Simulation summary

Task: estimate the RPBE result for zirconium(IV) chloride (ZrCl₄) [C2/c].
Answer: theoretical direct gap Eg,dir 3.555 eV